Simulation summary

formula	space group	case	functional	remark	m_e* [m0]
9R perovskite BaSiO₃	-	+1.5% biaxial strain in the (0001) plane	HSE06	-	0.39
C2H9N4O4Bi	Cc	-	r²SCAN+D3(BJ)	-	1.95
KTlI₂	R3̄m	at 6 GPa	N12	doubtful	0.32
Mg2ZnO3	P21/m	-	r²SCAN+rVV10	-	0.33